an isolated pair of neutral He and Zn atoms, lowest electronic state found, relative to the separate atoms by scalar-relativistic Hartree-Fock (remark: not checked against measurements) => interaction energy at a separation of 0.05 Å 11767.5 eV, interaction energy at a separation of 0.07 Å 7388.0 eV, interaction energy at a separation of 0.1 Å 4339.0 eV, interaction energy at a separation of 0.125 Å 3038.0 eV, interaction energy at a separation of 0.15 Å 2225.5 eV, interaction energy at a separation of 0.2 Å 1285.6 eV
an isolated pair of neutral Na and Fe atoms, lowest electronic state found, relative to the separate atoms by scalar-relativistic ωB97M-V (remark: not checked against measurements) => interaction energy at a separation of 0.45 Å 786.7 eV, interaction energy at a separation of 0.5 Å 570.1 eV, interaction energy at a separation of 0.6 Å 323.4 eV, interaction energy at a separation of 0.7 Å 199.3 eV, interaction energy at a separation of 0.8 Å 128.2 eV, interaction energy at a separation of 0.9 Å 82.19 eV